DFT results

Crystal	Symmetry	Case	expt.	Functional	Result
TiMnRuGa	F-43m	-	-	r²SCAN	average volume per atom 14.0 A^3/atom
C13H13N3O	#7	-	-	r2SCAN+rVV10 shifted to the HSE06 gap	refractive index for 589 nm light polarised parallel to the b-axis 1.70; n (λ = 589 nm, E nearly ⊥ ab) 1.90; real part of the refractive index at 589 nm with the electric field 9° off the a axis 2.01
Ba2CuZn3	#69	-	-	r²SCAN	imaginary part of the interband dielectric function at 3 eV 4.2; imaginary part of the interband dielectric function at 5 eV 3.7
AgGa2Pt2	#127	-	-	r²SCAN	λ at the reflectance dip 470 nm; dip reflectance 47 %
Ba8Ge2Zn	#12	-	-	r²SCAN	single-crystal elastic constant C46 -1.4 GPa
Mg2PdCu2	R-3m	-	-	r²SCAN	shortest Cu–Cu bond length 2.56 Å; shortest Mg–Pd bond length 2.63 Å
Hf3InZr2	#65	-	-	r²SCAN	free-carrier plasma frequency 3.20 eV; rms electron group velocity at EF 2.87 ×10⁵ m/s; bulk resistivity × electron mean free path 14.6 ×10⁻¹⁶ Ω m²; minimum plasma frequency 2.91 eV; maximum Drude plasma frequency 3.34 eV; figure of merit ρλ along the optimal transport axis 12.5 ×10⁻¹⁶ Ω m²
H2O13Ti6	#12	-	-	r²SCAN	bulk-to-shear modulus ratio 2.36; longitudinal elastic wave velocity (vl) 6.73 km s⁻¹; shear sound velocity 3.50 km s⁻¹; average elastic wave velocity vm 3.92 km s⁻¹; Debye temperature (ΘD) 508 K; κL,min 1.4 W m⁻¹ K⁻¹
MgO2V	#166	-	-	r2SCAN+U	single-crystal elastic constant C11 311 GPa; single-crystal elastic constant C12 87.5 GPa; single-crystal elastic constant C13 110 GPa; single-crystal elastic constant C33 344 GPa; single-crystal elastic constant C44 140 GPa; single-crystal elastic constant C14 16.7 GPa
Ca4Rh	#64	-	-	r2SCAN+rVV10	volume-normalised absorption cross-section of a small spherical particle in water over 400–700 nm 50 μm²/μm³; volume-normalised absorption cross-section of a small spherical particle in water over 700–1350 nm 7.2 μm²/μm³
AuBa2Sn	#11	-	-	r²SCAN	mean Bader effective charge QB of Ba 1.21 e; mean Bader effective charge QB of Au -1.28 e; mean Bader effective charge QB of Sn -1.14 e
LaNiZn2	#63	-	-	r²SCAN	single-crystal elastic constant C44 37.0 GPa; single-crystal elastic constant C55 65.2 GPa; single-crystal elastic constant C66 21.5 GPa
Sc5Ta	#38	-	-	r²SCAN	D(EF) 0.99 per eV per atom
Li3MnO6Pt	#5	-	-	r²SCAN	electron effective mass m* 4.80 m0
Cu5InY12	#71	-	-	r²SCAN	CIELAB lightness L* 78; CIELAB red-green coordinate a* 3; color parameter b* 3; CIELAB chroma 5
C4NZr5	#166	-	-	r²SCAN	orbital-resolved DOS at EF for Zr 4d (eV⁻¹ per Zr atom) 0.18; orbital-resolved DOS at EF for C 2p (eV⁻¹ per C atom) 0.14; orbital-resolved DOS at EF for N 2p (eV⁻¹ per N atom) 0.068
AuCu5Pt2	#139	-	-	r²SCAN	density of states at the Fermi level with spin-orbit coupling 0.32 per eV per atom
Hf2N3Zr2	#12	-	-	r²SCAN	shear modulus 117 GPa; modulus of elasticity in tension 299 GPa; Poisson's ratio 0.27; D_calc 10.2 g/cc; hydrostatic bulk modulus 219 GPa; elastic anisotropy (universal index) 0.18
K3LuO8P2	#11	-	-	r²SCAN	calculated E_gap 5.82 eV
Ge4Pt3ScSr2	#115	-	-	r²SCAN	optical dielectric constant (real part, 633 nm) -0.03; absorptive part ε2 of the complex permittivity for 633 nm light 15
PtSc2Si3	#69	-	-	r²SCAN	optical dielectric constant (real part, 633 nm) 11; absorptive part ε2 of the complex permittivity for 633 nm light 24
CeUZn2Sb2O2	P4mm	-	-	r²SCAN	orbital-resolved DOS at EF for Sb 5p (eV⁻¹ per Sb atom) 0.006; orbital-resolved DOS at EF for O 2p (eV⁻¹ per O atom) 0.007
YRh2Au	P4/mmm	-	-	r²SCAN	mean Bader effective charge QB of Y 1.71 e; mean Bader effective charge QB of Rh -0.49 e; mean Bader effective charge QB of Au -0.73 e
SSb2Ti6	#189	-	-	r²SCAN	total magnetic moment per atom 0.08 μB per atom
RhSe6Ta2	#12	-	-	r2SCAN+rVV10	bulk modulus B 39 GPa
LaCr2C2	I4/mmm	-	-	r²SCAN	unscreened free-carrier plasma energy ħω_p 3.38 eV; smallest eigenvalue of the unscreened plasma frequency tensor 2.00 eV; lowest plasmon energy 12.41 eV; localized surface plasmon resonance quality factor −ε1/ε2 at 633 nm 0.26; total solar absorptance of an opaque surface 46 %; visible light transmittance of a 10 nm film 33 %
Sc2Ir3Ga	P63/mmc	-	-	r²SCAN	optical dielectric constant (real part, 633 nm) 0.35; absorptive part ε2 of the complex permittivity for 633 nm light 19
Ba3Pd3Sn	#63	-	-	r²SCAN	E_form -0.65 eV per atom
CaCl6NaRu	#163	99Ru Mössbauer resonance	-	r2SCAN+rVV10	chemical isomer shift of Ru relative to ruthenium metal -0.67 mm/s; Ru quadrupole coupling constant 1.39 mm/s; Ru-site Vzz 17.9 ×10²¹ V/m²; ηQ(Ru) 0.02
Sr5ZnGa4	P4/mmm	-	-	r²SCAN	free-carrier plasma frequency 4.76 eV; rms electron group velocity at EF 6.79 ×10⁵ m/s; bulk resistivity × electron mean free path 15.4 ×10⁻¹⁶ Ω m²; minimum plasma frequency 3.87 eV; maximum Drude plasma frequency 5.15 eV; figure of merit ρλ along the optimal transport axis 13.3 ×10⁻¹⁶ Ω m²
Y3CuGeS7	P63	-	band gap 2.12 eV (hexagonal, approximate)	HSE06	calculated E_gap 2.86 eV
Rb4AtBr3	Cmmm	-	-	r2SCAN+SOC	spin-splitting energy ΔE (VB) 0.00 meV; valence-band spin-splitting coefficient α 0.00 eV Å; conduction band spin-splitting energy 0.00 meV; spin-splitting parameter α of the conduction band 0.00 eV Å